{"compound": "Ba2PdAu(331) slab", "space_group": "Fm-3m", "method": "r2SCAN meta-GGA", "surface formation energy [J/m2]": 0.5}
{"compound": "Ba2Ru3ZnP4", "space_group": "P4/nmm", "system": "(001) surface, another cut", "method": "r²SCAN+rVV10", "surface formation energy [J/m2]": 1.1}
{"compound": "hP12-WB2(10-10) slab", "method": "r2SCAN meta-GGA", "surface formation energy [J/m2]": 3.0}
{"compound": "hexagonal RhB(10-12) slab", "method": "r2SCAN meta-GGA", "surface formation energy [J/m2]": 2.0}